Simulation summary

Within rev-vdW-DF2, the dissociation of adsorbed CH₃CH₂OH into CH₂CH₂OH* and H* on Ru(0001) bearing 1.3 2,3-dimethyl-1,3-butadiene per nm² (1.59 nm² cell, dmbd: 2,3-dimethylbutadiene) (remark: this method missed its lab check on clean surfaces' barriers; any barrier to entering the layer is left out) is found to have an apparent activation energy relative to the gas-phase reactant of -0.07 eV.